Computed values

Task: estimate the PBE0-D3(BJ)//ωB97X-D3(BJ) result for the gas-phase dissociative ionization e⁻ + As(NEtMe)2(OH) → As(NEtMe)(OH)⁺ + NEtMe + 2 e⁻ (remark: not checked against measurements).
Answer: thermochemical threshold energy at 0 K 8.65 eV

Q: What does r²SCAN ΔSCF give for an O atom (neighbours Ga at 1.88 Å (which has 4 O), Ga at 2.04 Å (4 O), Ga at 2.04 Å (4 O), In at 2.19 Å (6 O); 2.34 Å from the defect) at interstitial H (charge -1; as H on metal; nearest metals Ga at 1.6 Å, Ga at 1.9 Å, Ga at 2.6 Å, Ga at 2.9 Å and Ga at 3.0 Å) in a-InGaO (In:Ga = 1:5) (remark: not checked against measurements; a learned potential made the glass; usually not the lowest form at this charge; without the cell's charged background, about 0.2 eV higher per unit of positive charge)?
A: The core-level O 1s binding-energy shift (relative to its element's mean in the defect-free film) is 0.23 eV.

Q: What does DFT-r2SCAN give for the (V$_{\mathrm{O}}$ + Al$_{\mathrm{Hf}}$) complex in baddeleyite-type HfO$_{2}$ (on the O site with 4 Hf neighbours at a mean 2.20 Å, net spin 0 μB at charge -1 and 1 μB at charge -2) (remark: the pair isn't bound at some charges; one charge would lose its carrier to a band; such energies were too low in their lab check)?
A: The vertical photoionization energy (electron release from charge -2) is 0.62 eV.

Q: What does CCSD(T)//ωB97X-D3(BJ) give for the gas-phase abstraction Al(CH3)2Cl + F → Al(CH2)(CH3)Cl + HF (remark: the same calculation in ωB97M-V missed its lab check on activation energies; the saddle lies below the separated products)?
A: The activation enthalpy at 298 K (from separated reactants, doublet path) is -184.2 kJ/mol.

Q: What does DFT-HSE06 give for interstitial F in a TiN(001)/a-ZrO$_{2}$/TiN(001) stack with an excess of 5.2 O per nm² (2.4 Å from the electrode's outer plane at interface 1, 8.6×10¹³ per cm²) (remark: one site in one model; only metastable here; includes a wider rearrangement of the stack; not checked against measurements)?
A: The formation energy at the electrode's Fermi level (against F2 molecules) is -1.87 eV.

Task: estimate the rev-vdW-DF2 on r²SCAN+rVV10 geometries result for one H2 molecule in Si$_{52}$N$_{56}$H$_{16}$ supercell representing Si-rich amorphous SiN:H with 13 at% H (at one cell's lowest site, centred 2.73 Å from the nearest atom of the undisturbed glass, closest contact H to H 2.65 Å) (remark: not checked against measurements; the glass is a bond-switching model).
Answer: solution energy (from the free gas, negative if bound) -0.16 eV

Task: estimate the HSE06 on r²SCAN geometries result for a Zn atom (bonded to 4 O; 3.84 Å from the defect) at an O vacancy with one H 3.6 Å away (charge -1; as H on metal; the missing O was bonded to 1 In and 3 Zn; the metals nearest to the vacant site are In at 2.0 Å, Zn at 2.1 Å, In at 2.4 Å, In at 2.6 Å and Zn at 3.1 Å) in a-InZnO (In:Zn = 1:1) (remark: such values missed their lab check; a learned potential made the glass; it may ionize in a larger cell; metals trap two of the electrons, and in HSE06 such forms are almost never as stable as charge +1).
Answer: quadrupole coupling C_Q of ⁶⁷Zn 19.3 MHz

Task: estimate the r²SCAN ΔSCF on r²SCAN+rVV10 geometries result for a surface Cu atom (bonded to 9 Cu, and to C of the adsorbate; 0.1 Å above the adsorbate-free surface's top heavy atom; one of 6 alike) beside the adsorbed product of the step AlMe2* → AlMe* + Me* (earlier: AlMe3 monomer dissociates at its bond to Me) on clean (111) surface of copper (coverage 1.14 per nm²) (remark: its lab check passed, but had no case like this; the product may have lower forms).
Answer: core-level Cu 2p3/2 binding energy (from the Fermi level, calibrated to one measured line) 932.60 eV, core-level Cu 2p3/2 binding-energy shift (relative to the substrate's own line) -0.20 eV, initial-state part of the Cu 2p3/2 shift (relative to the substrate's own line) -0.23 eV and final-state (screening) part of the Cu 2p3/2 shift (relative to the substrate's own line) 0.03 eV